First-principles data

Within r2SCAN+rVV10, K4CdP2 (R-3m) is found to have a calculated least direct gap of 1.24 eV.

Within HSE06, C$_{14}$H$_{14}$O$_{4}$ (P$\bar{1}$) is found to have a calculated least direct gap of 3.56 eV and a calculated band gap with spin-orbit coupling of 3.48 eV.

Ra2CaTe3 (P-3m1) was studied in HSE06, where its calculated least direct gap equals 2.86 eV, its calculated band gap with spin-orbit coupling equals 2.05 eV and its calculated least direct gap with spin-orbit coupling equals 2.56 eV.

Within HSE06, LiFe$_{2}$P$_{3}$O$_{10}$ (P2$_{1}$/m) is found to have a calculated least direct gap of 4.07 eV.

Within HSE06, Cs$_{2}$RbMnF$_{6}$ (I4/m) is found to have a calculated least direct gap of 3.59 eV.

Na2LiLaBr6 (R3) was studied in HSE06, where its calculated least direct gap equals 5.69 eV, its calculated band gap with spin-orbit coupling equals 5.41 eV and its calculated least direct gap with spin-orbit coupling equals 5.60 eV.

Rb$_{2}$CoPt$_{2}$S$_{4}$ (C2/m) was studied in HSE06, where its calculated least direct gap equals 2.26 eV and its calculated band gap with spin-orbit coupling equals 1.99 eV.

Ba$_{2}$AgBi (Fm$\bar{3}$m) was studied in r2SCAN+rVV10, where its calculated least direct gap equals 0.69 eV and its calculated band gap with spin-orbit coupling equals 0.22 eV.

Ba$_{2}$Sn$_{3}$S$_{8}$ (C2/m) was studied in HSE06, where its calculated least direct gap equals 2.15 eV, its calculated band gap with spin-orbit coupling equals 1.95 eV and its calculated least direct gap with spin-orbit coupling equals 2.15 eV.

Within HSE06, Co2V2O7 (P21/c) is found to have a calculated least direct gap of 3.44 eV.

Within GW (G0W0@r2SCAN), Bi$_{2}$WO$_{4}$(TeO$_{3}$)$_{2}$ (C2/c) is found to have a calculated least direct gap of 4.42 eV, a quasiparticle weight at valence top of 0.77, a quasiparticle weight at conduction bottom of 0.81, a calculated band gap with spin-orbit coupling of 4.04 eV and a calculated least direct gap with spin-orbit coupling of 4.16 eV.

C$_{15}$H$_{12}$N$_{4}$ (P$\bar{1}$) was studied in HSE06, where its calculated least direct gap equals 4.52 eV and its calculated band gap with spin-orbit coupling equals 4.49 eV.

ZnPtIrO6 (P-31c) was studied in HSE06, where its calculated least direct gap equals 1.19 eV.

Within HSE06, C$_{20}$H$_{18}$N$_{2}$O$_{8}$ (P$\bar{1}$) is found to have a calculated least direct gap of 3.36 eV and a calculated band gap with spin-orbit coupling of 3.35 eV.

Within r2SCAN+U, Li$_{6}$CuF$_{8}$ (I4/mmm) is found to have a calculated least direct gap of 2.51 eV.

KCaCuF$_{6}$ (Imma) was studied in HSE06, where its calculated least direct gap equals 3.48 eV.

Within HSE06, GaAl2As3 (Cc) is found to have a calculated least direct gap of 2.35 eV and a calculated band gap with spin-orbit coupling of 1.98 eV.

C$_{24}$H$_{30}$N$_{6}$O$_{6}$S$_{4}$ (P$\bar{1}$) was studied in HSE06, where its calculated least direct gap equals 3.59 eV and its calculated band gap with spin-orbit coupling equals 3.56 eV.

Ba$_{2}$Ag$_{2}$SeS$_{2}$ (C2/m) was studied in r2SCAN+rVV10, where its calculated least direct gap equals 1.51 eV.

Within HSE06, ScAlCO (R$\bar{3}$m) is found to have a calculated least direct gap of 2.42 eV and a calculated band gap with spin-orbit coupling of 1.17 eV.

Within HSE06, K$_{3}$La$_{2}$BiS$_{6}$ (C2/m) is found to have a calculated least direct gap of 3.79 eV, a calculated band gap with spin-orbit coupling of 3.17 eV and a calculated least direct gap with spin-orbit coupling of 3.20 eV.

Within r2SCAN+rVV10, Li2TlTmCl6 (R-3) (remark: 4f levels left out) is found to have a calculated least direct gap of 5.20 eV.

Within HSE06, CsAgPS$_{3}$ (C2/m) is found to have a calculated least direct gap of 2.93 eV and a calculated band gap with spin-orbit coupling of 2.92 eV.

LiSrGdTe3 (Cmcm) was studied in HSE06, where its calculated least direct gap equals 1.78 eV and its calculated band gap with spin-orbit coupling equals 1.35 eV.